Calculated properties

| Crystal | Space group | System | Functional | Ground-state Bader charge of P [e] | Change in P Bader charge relative to the perfect crystal [e] |
|---|---|---|---|---|---|
| zinc-blende InP | F-43m | Mg on In's site next to Si on In's site, charge 0, atom: P with 1 Si at 2.27 Å, 1 Mg at 2.58 Å and 2 In at 2.60 Å, 2.3 Å from the defect | r2SCAN | -1.23 | -0.41 |